DFT results

AgTc2Zr3 in P4/mmm, No. 123 by DFT-r2SCAN -> formation energy -0.35 eV per atom
PdSbO4 in P21/c, No. 14, spin-paired calculation by DFT-r2SCAN -> formation energy -1.03 eV per atom